First-principles data

monoclinic Sc₂SnS₅ in C2/m by a learned potential, Reuss's bound at 300 K, on a structure that the potential relaxed and DFT didn't → bulk modulus in the Reuss approximation at room temperature computed with a machine-learned force field 43.9 GPa